Q: What does r²SCAN+SOC give for a (111)-oriented surface of L1₂-ordered Pd<sub>3</sub>Ag (6.8 Å film) (remark: doubtful)?
A: The electronic density of states near the Fermi level (within about 0.2 eV) is 1.324 states/eV per atom.

Q: What does r2SCAN give for neutral Cd<sub>Te</sub> (next to 4 Cd) in Cd<sub>5</sub>HgSe<sub>4</sub>Te<sub>2</sub> (#8) (36-atom cell, from the pure elements)?
A: The formation energy E<sub>f</sub> is 2.93 eV.

Q: What does BEEF-vdW give for Au<sub>3</sub>Ag<sub>3</sub>Ga (#176)?
A: The electronic density of states near the Fermi level (within about 0.4 eV) is 0.295 states/eV per atom.

Task: estimate the BEEF-vdW result for the (11-20) surface of ScS (P63/mmc) (3.6 Å film) (remark: doubtful: it includes the strain energy of another functional's geometry).
Answer: E<sub>surf</sub> 0.84 J m⁻²

Q: What does rev-vdW-DF2 give for Bi<sub>Mo</sub> in TaWMo<sub>2</sub>Se<sub>8</sub> (#187) (1 in 6)?
A: The electronic density of states near the Fermi level (within about 0.4 eV) is 0.315 states/eV per atom.

Q: What does r2SCAN give for the (10-10) surface of Zn3S2Se (P31m) (17.3 Å film)?
A: The electron affinity is 3.50 eV.

Q: What does r²SCAN+SOC give for a (110)-oriented surface of ZrTa<sub>4</sub>C<sub>5</sub> (#139) (9.0 Å film) (remark: doubtful: it includes the strain energy of another functional's geometry)?
A: The E<sub>surf</sub> is 1.53 J m⁻².

Q: What does LDA give for W<sub>2</sub>B<sub>3</sub> (#44)?
A: The electronic density of states near the Fermi level (within about 0.4 eV) is 0.274 states/eV per atom.

Q: What does HSE06 give for Cl<sub>O</sub> (site 1 of 2) in ScGe<sub>2</sub>TaO<sub>8</sub> (#119) (1 in 32)?
A: The unit cell dimension a is 6.616 angstrom, the c is 6.239 angstrom, the mean nearest-neighbor distance d<sub>NN</sub> of the dopant site is 2.415 angstrom and the volumetric strain based on volume per atom is 2.153 %.

Q: What does HSE06 give for the (110) surface of Ti5Ru3 (P4/mmm) (10.8 Å film) (remark: doubtful: it includes the strain energy of another functional's geometry)?
A: The E<sub>surf</sub> is 2.49 J m⁻².

Q: What does HSE06 give for a (001) film of AuCuIn (about 14 Å thick (on the ordered crystal's own axes))?
A: The electronic density of states near the Fermi level (within about 0.2 eV) is 0.253 states/eV per atom.

Q: What does PBEsol give for Bi<sub>Ni</sub> (site 1 of 2) in BaNi<sub>4</sub>O<sub>8</sub> (#166) (6.25% Bi)?
A: The electronic density of states near the Fermi level (within about 0.4 eV) is 0.462 states/eV per atom, the spin polarisation of the electronic states near the Fermi level is 46.19 %, the total spin moment per cell is 8.994 Bohr magnetons and the highest spin moment of any atom is 0.681 Bohr magnetons.

Task: estimate the r²SCAN+rVV10 result for Mn<sub>Mg</sub> (site 2 of 2) in beta-MgMoO<sub>4</sub> (1 in 8).
Answer: total spin moment per cell 5 Bohr magnetons and highest spin moment of any atom 4.221 Bohr magnetons

Task: estimate the rSCAN result for neutral v<sub>Ni</sub> in NiAg<sub>2</sub>Al<sub>3</sub> (#187) (24-atom cell).
Answer: electronic density of states near the Fermi level (within about 0.4 eV) 0.277 states/eV per atom

Q: What does r²SCAN+SOC give for Zr6RhSn (Pm-3)?
A: The electronic density of states near the Fermi level (within about 0.4 eV) is 1.087 states/eV per atom.

Q: What does vdW-DF2 give for a (11-20)-oriented surface of PtPd<sub>2</sub>Au (#12) (8.3 Å film)?
A: The electronic density of states near the Fermi level (within about 0.2 eV) is 1.628 states/eV per atom.